r2SCAN+rVV10 predicts that the (110) surface of La1 Pb1 S1 (space group Pmmn) has a surface energy of 0.74 J/m2.

r2SCAN+rVV10 predicts that the (10-17) surface of Ag1 Au1 O4 Sc2 (space group R-3m) has a surface energy of 1.21 J/m2.

r2SCAN+rVV10 predicts that the (001) surface of Cd2TeSe (space group P-4m2) has a surface energy of 0.50 J/m2.

r2SCAN+rVV10 gives the (101) surface of defect chalcopyrite zinc aluminum selenide a surface energy of 0.77 J/m2.

DFT-r2SCAN predicts that the (001) surface of Pt3 Ta1 (space group Pmmn) has a surface energy of 1.95 J/m2.

DFT-r2SCAN predicts that the (321) surface of Ba4 Cd4 Ge19 (space group I-43m) (remark: may be polar) has a surface energy of 0.71 J/m2.

DFT-PBEsol predicts that the (001) surface of Li1 Ni2 Si2 (space group I4/mmm) (treated as non-magnetic) has a surface energy of 1.31 J/m2.

DFT-r2SCAN predicts that the (211) surface of GeS2 (space group I41/a) has a surface energy of 0.14 J/m2.

DFT-r2SCAN predicts that the (01-13) surface of C3 Hf6 N5 (space group P-3m1) has a surface energy of 1.72 J/m2.

DFT-r2SCAN predicts that the (021) surface of Au2 Cu1 Hg2 (space group Cmmm) (remark: perhaps lowered by a distortion) has a surface energy of 0.64 J/m2.

DFT-r2SCAN predicts that the (001) surface of ordered Cu3Ta0.2Nb0.8S4 (space group P-42m) (alternate slab termination) (remark: may be polar) has a surface energy of 0.62 J/m2.

DFT-r2SCAN predicts that the (116) surface of V2WRe4Al (space group I4/mmm) has a surface energy of 3.53 J/m2.

DFT-r2SCAN predicts that the (10-11) surface of La2 Mn2 Ni15 (space group R-3m) (alternate slab termination) has a surface energy of 1.74 J/m2.

DFT-r2SCAN predicts that the (110) surface of ordered Sc0.25Ga0.75N (space group Pmn2_1) has a surface energy of 1.77 J/m2.

r2SCAN+rVV10 gives the (01-18) surface of Ga1 Mg1 Sb1 Te1 (space group R3m) a surface energy of 0.52 J/m2.

DFT-r2SCAN predicts that the (0001) surface of C6 N2 Sn2 Ti7 V2 (space group P-3m1) has a surface energy of 0.22 J/m2.

DFT-r2SCAN predicts that the (01-12) surface of Ga1 Li7 Nb8 O16 (space group P-3m1) has a surface energy of 1.72 J/m2.

r2SCAN+rVV10 gives the (101) surface of ordered Sr0.5Ca0.5I2 (space group P2_12_12_1) a surface energy of 0.24 J/m2.

DFT-PBEsol predicts that the (100) surface of NaCl-type PaAs has a surface energy of 1.21 J/m2.

DFT-r2SCAN predicts that the (001) surface of Cd4 O9 Ta2 (space group P2_1/c) has a surface energy of 1.13 J/m2.

DFT-r2SCAN gives the (100) surface of wurtzite-derived zinc titanium nitride a surface energy of 1.73 J/m2.

DFT-r2SCAN predicts that the (010) surface of Hf3GaN (space group Cmcm) has a surface energy of 2.23 J/m2.

DFT-r2SCAN gives the (101) surface of Li5AlO4 (space group Pmmn) a surface energy of 0.85 J/m2.

r2SCAN+rVV10 gives the (101) surface of AcNbO4 (space group I41/a) a surface energy of 1.18 J/m2.

DFT-r2SCAN gives the (10-11) surface of N27 O9 Zr32 (space group P31m) a surface energy of 2.00 J/m2.

DFT-r2SCAN predicts that the (010) surface of As1 Ir1 P1 Si1 (space group P2_1/c) has a surface energy of 1.44 J/m2.

r2SCAN+rVV10 predicts that the (110) surface of Na3NbSe4 (space group Fdd2) has a surface energy of 0.30 J/m2.

r2SCAN+rVV10 predicts that the (113) surface of Er2RhSi3 (space group Fmmm) has a surface energy of 1.71 J/m2.

DFT-r2SCAN gives the (011) surface of Si2 Ta3 Ti1 (space group F222) a surface energy of 2.54 J/m2.

DFT-PBEsol gives the (100) surface of Bi2 Ni1 Y5 (space group Pnma) (treated as non-magnetic) a surface energy of 1.02 J/m2.

r2SCAN+rVV10 predicts that the (010) surface of Cs2Pt2In (space group Ibam) has a surface energy of 0.28 J/m2.

DFT-r2SCAN predicts that the (10-1) surface of Ir1 La2 O6 Sr1 (space group P2_1/c) has a surface energy of 1.15 J/m2.